First-principles data

With DFT-r2SCAN, we obtain for Al5Si [Cmmm] an ε2^inter(0.5 eV) of 193, an ε2^inter(0.75 eV) of 119, an ε2^inter(1 eV) of 57, an ε2^inter(1.25 eV) of 36, an ε2^inter(1.5 eV) of 29 and an ε2^inter(2 eV) of 38.
Calculations on Zr2HfSc5 [Pbam] with DFT-r2SCAN yield an ε2^inter(0.5 eV) of 102, an ε2^inter(0.75 eV) of 54, an ε2^inter(1 eV) of 36, an ε2^inter(1.25 eV) of 30, an ε2^inter(1.5 eV) of 22 and an ε2^inter(2 eV) of 15.
Calculations on InHfPt2 [P63/mmc] with DFT-r2SCAN yield an ε2^inter(0.5 eV) of 22, an ε2^inter(0.75 eV) of 11, an ε2^inter(1 eV) of 12, an ε2^inter(1.25 eV) of 23, an ε2^inter(1.5 eV) of 16 and an ε2^inter(2 eV) of 8.7.
With DFT-r2SCAN, we obtain for Cu3CrS4 [P-43m] an ε2^inter(3 eV) of 5.8 and an ε2^inter(5 eV) of 3.3.
With DFT-r2SCAN, we obtain for Ga8Ag2Pd3 [P2/m] an ε2^inter(0.5 eV) of 99, an ε2^inter(0.75 eV) of 75, an ε2^inter(1 eV) of 50, an ε2^inter(1.25 eV) of 35, an ε2^inter(1.5 eV) of 28 and an ε2^inter(2 eV) of 23.
With DFT-r2SCAN, we obtain for Ir2Si [Fm-3m] an ε2^inter(3 eV) of 11 and an ε2^inter(5 eV) of 8.6.
Calculations on Pd3IrLa2Ge4 [P-4m2] with DFT-r2SCAN yield an ε2^inter(3 eV) of 7.6 and an ε2^inter(5 eV) of 8.0.
With DFT-r2SCAN, we obtain for Sc7As2Te2 [Imm2] an ε2^inter(3 eV) of 7.9 and an ε2^inter(5 eV) of 8.5.